First-principles data

[DFT (PBEsol)] tetragonal Na4OI2 in #139: lowest optical phonon at the zone centre (negative if imaginary) = 51.18 cm⁻¹
[BLYP] monoclinic ZnSnSe2 in #6: lowest optical phonon at the zone centre (negative if imaginary) = 58.81 cm⁻¹
[MACE-MPA-0 (machine-learned potential)] trigonal ZnPbPAs in #156: lowest optical phonon at the zone centre (negative if imaginary) = 48.97 cm⁻¹
[DFT (PBEsol)] tetragonal TaIrCoAl in #99: lowest optical phonon at the zone centre (negative if imaginary) = 122.1 cm⁻¹
[DFT-LDA] antifluorite Na2S in #225, (001) in-plane biaxial strain of -1.6%: lowest optical phonon at the zone centre (negative if imaginary) = 196.7 cm⁻¹
[DFT (PBE)] monoclinic AsGa2BN4 in #6: lowest optical phonon at the zone centre (negative if imaginary) = 105.3 cm⁻¹
[PET-MAD-S 1.6 (machine-learned potential)] monoclinic InB5N6 in #8: lowest optical phonon at the zone centre (negative if imaginary) = 151.0 cm⁻¹
[DFT (PBEsol)] rhombohedral RbLaS2 in #166, (10-10) in-plane biaxial strain of +2.4%: lowest optical phonon at the zone centre (negative if imaginary) = 60.07 cm⁻¹, mean electronic relative permittivity = 4.747, long-wavelength refractive index (mean over directions) = 2.179
[DFT (PBE)] L12 LaPb3 in Pm-3m: lowest optical phonon at the zone centre (negative if imaginary) = 55.36 cm⁻¹
[WC] cubic perovskite CaSnO3: lowest optical phonon at the zone centre (negative if imaginary) = -154.6 cm⁻¹
[Tersoff (force field)] orthorhombic GeSi2 in #74: lowest optical phonon at the zone centre (negative if imaginary) = 159.7 cm⁻¹
[DFT (PBEsol)] rhombohedral Al4PAs3 in #160: lowest optical phonon at the zone centre (negative if imaginary) = 58.85 cm⁻¹, mean electronic relative permittivity = 9.214, long-wavelength refractive index (mean over directions) = 3.035
[DFT (PBE)] ZnAl2O4, free-standing 2D crystal: lowest optical phonon at the zone centre (negative if imaginary) = 73.90 cm⁻¹
[DFT (PBE)] cubic Sr2MgBiO6 in #225: lowest optical phonon at the zone centre (negative if imaginary) = -134.4 cm⁻¹
[DFT (PBEsol)] trigonal TiSiC2 in #156, +1.5% biaxial strain parallel to (0001), zero out-of-plane strain: lowest optical phonon at the zone centre (negative if imaginary) = 203.9 cm⁻¹
[DFT (PBE)] orthorhombic SiGe in #51, (100) in-plane biaxial strain of -1.2%: lowest optical phonon at the zone centre (negative if imaginary) = 95.16 cm⁻¹